First-principles data

Compound	Symmetry	Case	Theory	Remark	Result
Si(100)-(2×1), with one F on each dimer atom	-	reacted Ti(NMe2)4 (split into C6H18FN3Ti (with F from the slab, with no bond to the surface) and C2H6N (on Si)), coverage 0.85 per nm²	r2SCAN on r2SCAN+rVV10 geometries	other products may be lower	adsorbate-induced vacuum level shift relative to the adsorbate-free surface -1.49 eV
gas-phase dissociative ionization of MoO2Cl2(thf) forming the MoO2Cl2⁺ ion and neutral tetrahydrofuran plus 2 e⁻	-	thf: tetrahydrofuran	B2GP-PLYP-D3(BJ)//ωB97X-D3(BJ)	not checked against measurements	thermochemical onset at 0 K 12.61 eV
(101) surface of α-cristobalite SiO2 with 4.9 Q³ silanols/nm²	-	band of the Si-O stretch of OH bonded to Si (mixed with the motion of the slab's own bonds; the higher in wavenumber of 2 such; one mode per cell) at the reacting site after the step O-H* + SiH3(NiPr2) → O-SiH3* + HNiPr2, computational cell 1.6 nm² in area	rev-vdW-DF2	another conformer than in r2SCAN+rVV10; the product may have lower forms	average interatomic distance in the bonds that stretch 1.631 Å
W	Im-3m	solute In on the (110) surface, unreconstructed, with the step along [1-11], on the vicinal (5 4 -1) surface with terraces 11.6 Å wide, one In per 8.2 Å of step, relative to In in place of a top-layer W atom in the terrace's middle	RPBE on rescaled PBEsol geometries	not checked against measurements	E_site (solute replacing W at the step edge) -0.24 eV; substitutional site energy at a surface-layer W position at the step bottom 1.45 eV; E_site (solute adatom attached to the step, μ_W = E_bulk per atom) -0.38 eV; site energy of the solute adsorbed on the terrace, with a bulk reservoir for the extra tungsten atom 0.23 eV